When V4MnIr5 (P4/mmm) is calculated with r2SCAN, the field gradient Vzz (Mn) is -0.69 ×10²¹ V/m², the field gradient's asymmetry (Mn) is 0.00, the quadrupole coupling size (Mn) is 5.54 MHz and the highest NQR line (Mn) is 1.66 MHz. We ran r²SCAN+rVV10 on orthorhombic UTl$_2$Se$_2$S$_2$ (Immm) and found that its energy above hull is 129 meV/atom, its cohesive energy is 4.03 eV/atom, its density is 7.45 g/cm³ and its formation energy with spin-orbit coupling is -0.838 eV/atom. We ran r2SCAN on tetragonal Al$_8$IrHf$_2$ (P4/mmm) and found that its shear modulus is 74.7 GPa, its Young's modulus is 186 GPa, its Poisson ratio is 0.25, its density is 6.87 g/cm³, its hydrostatic bulk modulus is 123 GPa and its universal anisotropy index is 0.06. In the lab, Ag2CrO4 (Pnma) shows a formation enthalpy of -176.2 kcal/mol (298 K). We ran r2SCAN on Ag2CrO4 (Fd-3m) and found that its energy of formation is -1.17 eV per atom.